Relaxed structures from a DFT study of a neutral Al atom on Ga's site in clean GaSb(110)

They can include metastable forms and reference structures, such as a clean host or a free molecule. Learned potentials proposed many of the starting structures, and made any amorphous part.

A slab (AlGa53H12Sb54), relaxed in r2SCAN+rVV10 with the first 24 atoms held:
120
Lattice="12.9505 0 0 0 12.2098 0 0 0 32.5" pbc="T T F"
H 2.158 3.586 6
H 6.475 3.586 6
H 10.792 3.586 6
H 2.158 9.691 6
H 6.475 9.691 6
H 10.792 9.691 6
H 0 0.906 6.122
H 4.317 0.906 6.122
H 8.634 0.906 6.122
H 0 7.011 6.122
H 4.317 7.011 6.122
H 8.634 7.011 6.122
Ga 0 0 7.404
Ga 4.317 0 7.404
Ga 8.634 0 7.404
Sb 2.158 4.579 7.404
Sb 6.475 4.579 7.404
Sb 10.792 4.579 7.404
Ga 0 6.105 7.404
Ga 4.317 6.105 7.404
Ga 8.634 6.105 7.404
Sb 2.158 10.684 7.404
Sb 6.475 10.684 7.404
Sb 10.792 10.684 7.404
Ga 2.158 2.965 9.507
Ga 6.475 2.965 9.507
Ga 10.792 2.965 9.507
Ga 2.159 9.07 9.507
Ga 6.475 9.07 9.507
Ga 10.792 9.07 9.507
Sb 0 1.441 9.583
Sb 4.317 1.441 9.583
Sb 8.634 1.441 9.583
Sb 0 7.545 9.583
Sb 4.317 7.545 9.583
Sb 8.634 7.545 9.583
Sb 2.158 4.485 11.682
Sb 6.475 4.484 11.682
Sb 10.792 4.484 11.682
Ga 0 6.01 11.723
Ga 4.317 6.01 11.723
Ga 8.634 6.01 11.723
Sb 2.158 10.589 11.682
Sb 6.475 10.589 11.682
Sb 10.792 10.589 11.682
Ga 0 12.115 11.723
Ga 4.317 12.115 11.723
Ga 8.634 12.115 11.723
Ga 2.158 2.961 13.849
Ga 6.475 2.961 13.849
Ga 10.792 2.961 13.849
Ga 2.158 9.066 13.848
Ga 6.475 9.066 13.849
Ga 10.792 9.066 13.849
Sb 0 1.435 13.868
Sb 4.317 1.435 13.868
Sb 8.634 1.435 13.868
Sb 0 7.54 13.868
Sb 4.317 7.54 13.868
Sb 8.634 7.54 13.868
Sb 2.158 4.482 16.018
Sb 6.475 4.482 16.018
Sb 10.792 4.482 16.017
Ga 0 6.008 16.017
Ga 4.317 6.008 16.017
Ga 8.634 6.008 16.017
Sb 2.158 10.587 16.017
Sb 6.476 10.587 16.017
Sb 10.792 10.587 16.017
Ga 0 12.113 16.017
Ga 4.317 12.113 16.017
Ga 8.634 12.113 16.017
Sb -0.001 1.436 18.165
Sb 4.317 1.435 18.165
Sb 8.634 1.436 18.165
Ga 2.158 2.962 18.189
Ga 6.475 2.962 18.189
Ga 10.792 2.963 18.188
Sb 0 7.54 18.166
Sb 4.317 7.541 18.164
Sb 8.634 7.54 18.166
Ga 2.158 9.067 18.187
Ga 6.476 9.067 18.187
Ga 10.792 9.067 18.188
Ga 0 6.009 20.314
Ga 4.317 6.013 20.312
Ga 8.634 6.009 20.314
Ga 4.317 12.114 20.312
Ga 8.636 12.115 20.313
Ga 12.949 12.115 20.313
Sb 2.159 4.476 20.363
Sb 6.475 4.476 20.363
Sb 10.792 4.475 20.363
Sb 2.157 10.581 20.36
Sb 6.477 10.581 20.36
Sb 10.792 10.578 20.362
Sb 0.001 1.459 22.466
Sb 4.317 1.457 22.468
Sb 8.632 1.458 22.466
Sb 0.001 7.561 22.469
Sb 4.317 7.565 22.47
Sb 8.632 7.561 22.47
Ga 2.16 3.001 22.587
Ga 6.473 3.001 22.587
Ga 10.792 2.998 22.585
Ga 2.157 9.106 22.579
Ga 6.476 9.106 22.579
Ga 10.792 9.102 22.584
Ga 0 5.566 24.164
Al 4.318 5.55 24.166
Ga 8.635 5.566 24.164
Ga 0.001 11.671 24.157
Ga 4.317 11.67 24.159
Ga 8.633 11.671 24.157
Sb 2.144 4.265 24.942
Sb 6.49 4.265 24.942
Sb 10.792 4.283 24.93
Sb 2.159 10.384 24.926
Sb 6.475 10.384 24.926
Sb 10.792 10.387 24.927

A slab (AlGa53H12Sb54), relaxed in r2SCAN+rVV10 with the first 24 atoms held:
120
Lattice="12.9505 0 0 0 12.2098 0 0 0 32.5" pbc="T T F"
H 2.158 3.586 6
H 6.475 3.586 6
H 10.792 3.586 6
H 2.158 9.691 6
H 6.475 9.691 6
H 10.792 9.691 6
H 0 0.906 6.122
H 4.317 0.906 6.122
H 8.634 0.906 6.122
H 0 7.011 6.122
H 4.317 7.011 6.122
H 8.634 7.011 6.122
Ga 0 0 7.404
Ga 4.317 0 7.404
Ga 8.634 0 7.404
Sb 2.158 4.579 7.404
Sb 6.475 4.579 7.404
Sb 10.792 4.579 7.404
Ga 0 6.105 7.404
Ga 4.317 6.105 7.404
Ga 8.634 6.105 7.404
Sb 2.158 10.684 7.404
Sb 6.475 10.684 7.404
Sb 10.792 10.684 7.404
Ga 2.158 2.965 9.507
Ga 6.475 2.965 9.507
Ga 10.792 2.965 9.507
Ga 2.159 9.07 9.507
Ga 6.475 9.07 9.507
Ga 10.792 9.07 9.507
Sb 0 1.44 9.584
Sb 4.317 1.44 9.584
Sb 8.634 1.44 9.583
Sb 0 7.545 9.583
Sb 4.317 7.545 9.583
Sb 8.634 7.545 9.583
Sb 2.158 4.484 11.682
Sb 6.475 4.484 11.682
Sb 10.792 4.484 11.681
Ga 0 6.01 11.722
Ga 4.317 6.01 11.722
Ga 8.634 6.01 11.723
Sb 2.158 10.589 11.682
Sb 6.475 10.589 11.682
Sb 10.792 10.589 11.682
Ga 0 12.115 11.723
Ga 4.317 12.115 11.723
Ga 8.634 12.115 11.723
Ga 2.158 2.961 13.849
Ga 6.475 2.961 13.848
Ga 10.792 2.961 13.848
Ga 2.158 9.066 13.848
Ga 6.475 9.066 13.849
Ga 10.792 9.066 13.849
Sb 0 1.434 13.869
Sb 4.317 1.434 13.868
Sb 8.634 1.435 13.867
Sb 0 7.539 13.867
Sb 4.317 7.54 13.867
Sb 8.634 7.54 13.868
Sb 2.158 4.481 16.017
Sb 6.475 4.482 16.016
Sb 10.792 4.482 16.016
Ga 0 6.008 16.016
Ga 4.317 6.007 16.016
Ga 8.634 6.008 16.016
Sb 2.158 10.587 16.017
Sb 6.475 10.587 16.017
Sb 10.792 10.588 16.017
Ga 0 12.114 16.019
Ga 4.316 12.113 16.018
Ga 8.634 12.113 16.017
Sb 0.001 1.436 18.167
Sb 4.316 1.435 18.167
Sb 8.633 1.435 18.164
Ga 2.158 2.965 18.189
Ga 6.475 2.961 18.186
Ga 10.792 2.961 18.186
Sb -0.001 7.541 18.163
Sb 4.318 7.54 18.163
Sb 8.633 7.539 18.165
Ga 2.158 9.067 18.187
Ga 6.475 9.066 18.186
Ga 10.792 9.067 18.186
Ga -0.001 6.009 20.308
Ga 4.318 6.009 20.308
Ga 8.634 6.006 20.311
Ga -0.001 12.113 20.314
Ga 4.318 12.113 20.314
Ga 8.634 12.112 20.311
Sb 2.158 4.476 20.365
Sb 6.475 4.472 20.361
Sb 10.792 4.472 20.361
Sb 2.159 10.58 20.361
Sb 6.476 10.579 20.36
Sb 10.792 10.579 20.361
Sb 4.322 1.451 22.474
Sb 8.633 1.453 22.467
Sb 12.945 1.451 22.474
Sb 4.318 7.563 22.462
Sb 8.633 7.56 22.466
Sb 12.949 7.563 22.462
Al 2.158 3.008 22.615
Ga 6.479 2.993 22.581
Ga 10.788 2.993 22.581
Ga 2.158 9.102 22.58
Ga 6.476 9.103 22.581
Ga 10.79 9.103 22.581
Ga 4.321 5.567 24.154
Ga 8.634 5.564 24.158
Ga 12.948 5.568 24.154
Ga 4.321 11.66 24.16
Ga 8.636 11.666 24.159
Ga 12.945 11.659 24.16
Sb 6.476 4.277 24.925
Sb 10.792 4.278 24.924
Sb 2.158 10.379 24.927
Sb 6.479 10.379 24.929
Sb 10.789 10.375 24.932
Sb 2.159 4.312 24.96

A slab (AlGa53H12Sb54), relaxed in r2SCAN+rVV10 with the first 24 atoms held:
120
Lattice="12.9505 0 0 0 12.2098 0 0 0 32.5" pbc="T T F"
H 2.158 3.586 6
H 6.475 3.586 6
H 10.792 3.586 6
H 2.158 9.691 6
H 6.475 9.691 6
H 10.792 9.691 6
H 0 0.906 6.122
H 4.317 0.906 6.122
H 8.634 0.906 6.122
H 0 7.011 6.122
H 4.317 7.011 6.122
H 8.634 7.011 6.122
Ga 0 0 7.404
Ga 4.317 0 7.404
Ga 8.634 0 7.404
Sb 2.158 4.579 7.404
Sb 6.475 4.579 7.404
Sb 10.792 4.579 7.404
Ga 0 6.105 7.404
Ga 4.317 6.105 7.404
Ga 8.634 6.105 7.404
Sb 2.158 10.684 7.404
Sb 6.475 10.684 7.404
Sb 10.792 10.684 7.404
Ga 2.158 2.965 9.507
Ga 6.475 2.965 9.507
Ga 10.792 2.965 9.507
Ga 2.158 9.07 9.507
Ga 6.475 9.07 9.507
Ga 10.792 9.07 9.507
Sb 0 1.44 9.584
Sb 4.317 1.44 9.584
Sb 8.634 1.44 9.583
Sb 0 7.546 9.583
Sb 4.317 7.546 9.583
Sb 8.633 7.546 9.583
Sb 2.158 4.484 11.682
Sb 6.475 4.484 11.682
Sb 10.792 4.485 11.681
Ga 0 6.01 11.723
Ga 4.317 6.01 11.721
Ga 8.633 6.01 11.723
Sb 2.158 10.59 11.682
Sb 6.475 10.59 11.682
Sb 10.792 10.589 11.682
Ga 0 12.115 11.723
Ga 4.317 12.115 11.723
Ga 8.634 12.115 11.723
Ga 2.158 2.962 13.85
Ga 6.475 2.962 13.85
Ga 10.792 2.963 13.848
Ga 2.158 9.066 13.849
Ga 6.475 9.066 13.849
Ga 10.792 9.065 13.849
Sb -0.001 1.436 13.868
Sb 4.317 1.435 13.869
Sb 8.634 1.436 13.868
Sb 0 7.539 13.868
Sb 4.317 7.539 13.865
Sb 8.633 7.539 13.868
Sb 2.159 4.482 16.019
Sb 6.475 4.482 16.019
Sb 10.792 4.482 16.018
Ga 0 6.008 16.018
Ga 4.317 6.01 16.013
Ga 8.633 6.008 16.018
Sb 2.156 10.59 16.016
Sb 6.477 10.59 16.016
Sb 10.792 10.585 16.017
Ga 4.317 12.113 16.017
Ga 8.636 12.114 16.016
Ga 12.948 12.114 16.016
Sb 4.317 1.435 18.167
Sb 8.635 1.432 18.165
Sb 12.949 1.432 18.165
Ga 2.155 2.958 18.188
Ga 6.478 2.958 18.188
Ga 10.792 2.962 18.189
Sb 0.001 7.54 18.166
Sb 4.317 7.549 18.156
Sb 8.633 7.54 18.167
Ga 2.156 9.072 18.185
Ga 6.477 9.072 18.185
Ga 10.792 9.065 18.189
Al 4.317 6.015 20.32
Ga 8.636 6.007 20.314
Ga 12.948 6.008 20.314
Ga 0 12.112 20.314
Ga 4.317 12.113 20.315
Ga 8.634 12.112 20.314
Sb 2.15 4.467 20.365
Sb 6.484 4.467 20.365
Sb 10.792 4.475 20.363
Sb 2.159 10.578 20.365
Sb 6.475 10.578 20.365
Sb 10.792 10.577 20.364
Sb 4.317 1.456 22.47
Sb 8.636 1.452 22.471
Sb 12.947 1.453 22.471
Sb 0 7.561 22.471
Sb 4.317 7.57 22.489
Sb 8.634 7.561 22.471
Ga 2.154 2.992 22.587
Ga 6.48 2.992 22.587
Ga 10.792 2.998 22.583
Ga 2.154 9.108 22.592
Ga 6.479 9.108 22.592
Ga 10.792 9.102 22.586
Ga 0 5.563 24.161
Ga 4.318 5.561 24.167
Ga 8.635 5.563 24.161
Ga 4.317 11.671 24.163
Ga 8.638 11.669 24.165
Ga 12.947 11.669 24.164
Sb 2.156 4.276 24.931
Sb 6.478 4.276 24.932
Sb 10.792 4.278 24.929
Sb 2.157 10.389 24.936
Sb 6.477 10.39 24.936
Sb 10.792 10.379 24.934

A slab (AlGa53H12Sb54), relaxed in r2SCAN+rVV10 with the first 24 atoms held:
120
Lattice="12.9505 0 0 0 12.2098 0 0 0 32.5" pbc="T T F"
H 2.158 3.586 6
H 6.475 3.586 6
H 10.792 3.586 6
H 2.158 9.691 6
H 6.475 9.691 6
H 10.792 9.691 6
H 0 0.906 6.122
H 4.317 0.906 6.122
H 8.634 0.906 6.122
H 0 7.011 6.122
H 4.317 7.011 6.122
H 8.634 7.011 6.122
Ga 0 0 7.404
Ga 4.317 0 7.404
Ga 8.634 0 7.404
Sb 2.158 4.579 7.404
Sb 6.475 4.579 7.404
Sb 10.792 4.579 7.404
Ga 0 6.105 7.404
Ga 4.317 6.105 7.404
Ga 8.634 6.105 7.404
Sb 2.158 10.684 7.404
Sb 6.475 10.684 7.404
Sb 10.792 10.684 7.404
Ga 2.158 2.964 9.505
Ga 6.475 2.965 9.507
Ga 10.792 2.965 9.507
Ga 2.159 9.07 9.507
Ga 6.475 9.07 9.507
Ga 10.792 9.07 9.507
Sb 0 1.44 9.584
Sb 4.317 1.44 9.584
Sb 8.634 1.441 9.583
Sb 0 7.545 9.584
Sb 4.317 7.545 9.584
Sb 8.634 7.545 9.584
Sb 2.158 4.484 11.678
Sb 6.475 4.484 11.682
Sb 10.792 4.483 11.682
Ga 0 6.01 11.723
Ga 4.317 6.01 11.723
Ga 8.633 6.008 11.722
Sb 2.158 10.589 11.682
Sb 6.476 10.59 11.681
Sb 10.791 10.59 11.681
Ga 0 12.115 11.724
Ga 4.317 12.115 11.724
Ga 8.634 12.116 11.723
Ga 2.158 2.962 13.843
Ga 6.475 2.961 13.85
Ga 10.792 2.961 13.85
Ga 2.158 9.066 13.85
Ga 6.478 9.065 13.847
Ga 10.789 9.066 13.847
Sb 0 1.434 13.869
Sb 4.317 1.434 13.869
Sb 8.634 1.434 13.869
Sb 4.319 7.542 13.867
Sb 8.634 7.537 13.868
Sb 12.948 7.542 13.866
Sb 2.158 4.49 16.006
Sb 6.475 4.481 16.019
Sb 10.793 4.481 16.018
Ga 4.319 6.012 16.015
Ga 8.633 6.007 16.018
Ga 12.948 6.012 16.014
Sb 2.158 10.586 16.019
Sb 6.478 10.583 16.017
Sb 10.79 10.583 16.017
Ga 4.321 12.107 16.016
Ga 8.634 12.113 16.018
Ga 12.946 12.108 16.017
Sb 4.327 1.426 18.167
Sb 8.634 1.434 18.168
Sb 12.941 1.426 18.168
Al 2.158 2.963 18.19
Ga 6.478 2.96 18.19
Ga 10.788 2.96 18.19
Sb 0 7.539 18.168
Sb 4.316 7.539 18.168
Sb 8.633 7.538 18.168
Ga 2.158 9.066 18.19
Ga 6.475 9.066 18.19
Ga 10.792 9.065 18.19
Ga 4.319 6.013 20.32
Ga 8.634 6.007 20.315
Ga 12.949 6.013 20.32
Ga 4.321 12.109 20.318
Ga 8.634 12.112 20.316
Ga 12.947 12.109 20.318
Sb 2.159 4.482 20.378
Sb 6.475 4.474 20.364
Sb 10.793 4.474 20.364
Sb 2.159 10.578 20.365
Sb 6.477 10.575 20.367
Sb 10.79 10.575 20.367
Sb 0 1.457 22.471
Sb 4.316 1.457 22.471
Sb 8.633 1.456 22.47
Sb 4.318 7.563 22.476
Sb 8.634 7.558 22.473
Sb 12.949 7.563 22.475
Ga 2.158 3.001 22.595
Ga 6.475 2.998 22.586
Ga 10.792 2.997 22.585
Ga 2.158 9.103 22.586
Ga 6.477 9.102 22.59
Ga 10.79 9.102 22.59
Ga 0.001 5.563 24.164
Ga 4.316 5.563 24.164
Ga 8.634 5.561 24.163
Ga 0 11.669 24.162
Ga 4.317 11.669 24.161
Ga 8.634 11.67 24.162
Sb 2.159 4.28 24.94
Sb 6.475 4.277 24.931
Sb 10.793 4.277 24.931
Sb 2.159 10.385 24.931
Sb 6.476 10.386 24.932
Sb 10.792 10.386 24.933

A slab (AlGa53H12Sb54), relaxed in r2SCAN+rVV10 with the first 24 atoms held:
120
Lattice="12.9505 0 0 0 12.2098 0 0 0 32.5" pbc="T T F"
H 2.158 3.586 6
H 6.475 3.586 6
H 10.792 3.586 6
H 2.158 9.691 6
H 6.475 9.691 6
H 10.792 9.691 6
H 0 0.906 6.122
H 4.317 0.906 6.122
H 8.634 0.906 6.122
H 0 7.011 6.122
H 4.317 7.011 6.122
H 8.634 7.011 6.122
Ga 0 0 7.404
Ga 4.317 0 7.404
Ga 8.634 0 7.404
Sb 2.158 4.579 7.404
Sb 6.475 4.579 7.404
Sb 10.792 4.579 7.404
Ga 0 6.105 7.404
Ga 4.317 6.105 7.404
Ga 8.634 6.105 7.404
Sb 2.158 10.684 7.404
Sb 6.475 10.684 7.404
Sb 10.792 10.684 7.404
Ga 2.158 2.964 9.503
Ga 6.475 2.965 9.508
Ga 10.792 2.965 9.507
Ga 2.159 9.07 9.508
Ga 6.477 9.07 9.506
Ga 10.79 9.07 9.506
Sb -0.001 1.44 9.584
Sb 4.317 1.44 9.584
Sb 8.634 1.44 9.584
Sb 4.319 7.548 9.582
Sb 8.634 7.544 9.584
Sb 12.949 7.548 9.582
Sb 2.158 4.492 11.671
Sb 6.475 4.484 11.683
Sb 10.792 4.484 11.683
Ga 4.319 6.014 11.72
Ga 8.634 6.009 11.724
Ga 12.948 6.014 11.72
Sb 2.158 10.589 11.683
Sb 6.478 10.586 11.682
Sb 10.79 10.586 11.682
Ga 4.321 12.11 11.722
Ga 8.634 12.115 11.724
Ga 12.947 12.11 11.722
Sb 4.327 1.426 13.871
Sb 8.634 1.434 13.871
Sb 12.941 1.426 13.871
Al 2.158 2.963 13.852
Ga 6.479 2.96 13.851
Ga 10.789 2.96 13.851
Sb 0 7.538 13.87
Sb 4.316 7.539 13.87
Sb 8.634 7.538 13.87
Ga 2.158 9.065 13.851
Ga 6.475 9.065 13.851
Ga 10.792 9.065 13.851
Sb 2.158 4.49 16.034
Sb 6.475 4.481 16.02
Sb 10.793 4.482 16.02
Ga 4.319 6.013 16.024
Ga 8.634 6.007 16.02
Ga 12.948 6.013 16.024
Sb 2.158 10.586 16.02
Sb 6.478 10.583 16.022
Sb 10.79 10.583 16.023
Ga 4.321 12.107 16.022
Ga 8.634 12.113 16.021
Ga 12.946 12.108 16.023
Sb 0 1.435 18.169
Sb 4.317 1.434 18.169
Sb 8.633 1.435 18.169
Ga 2.158 2.963 18.199
Ga 6.475 2.962 18.191
Ga 10.792 2.962 18.191
Sb 4.319 7.542 18.172
Sb 8.633 7.537 18.171
Sb 12.949 7.543 18.172
Ga 2.158 9.067 18.191
Ga 6.477 9.066 18.194
Ga 10.789 9.066 18.194
Ga 0 6.009 20.317
Ga 4.317 6.009 20.318
Ga 8.634 6.007 20.318
Ga 0 12.114 20.317
Ga 4.317 12.114 20.317
Ga 8.634 12.115 20.318
Sb 2.158 4.474 20.371
Sb 6.475 4.474 20.366
Sb 10.793 4.474 20.366
Sb 2.159 10.58 20.366
Sb 6.476 10.581 20.367
Sb 10.792 10.581 20.367
Sb 0 1.456 22.473
Sb 4.316 1.457 22.473
Sb 8.634 1.457 22.473
Sb 0 7.562 22.472
Sb 4.317 7.562 22.473
Sb 8.634 7.561 22.472
Ga 2.158 2.998 22.591
Ga 6.475 2.998 22.587
Ga 10.792 2.998 22.587
Ga 2.158 9.103 22.586
Ga 6.475 9.103 22.587
Ga 10.792 9.103 22.587
Ga 0.001 5.564 24.163
Ga 4.317 5.564 24.164
Ga 8.634 5.564 24.163
Ga 0 11.668 24.163
Ga 4.316 11.668 24.162
Ga 8.635 11.669 24.163
Sb 2.159 4.28 24.935
Sb 6.476 4.279 24.932
Sb 10.793 4.279 24.932
Sb 2.158 10.383 24.932
Sb 6.476 10.386 24.931
Sb 10.792 10.383 24.934
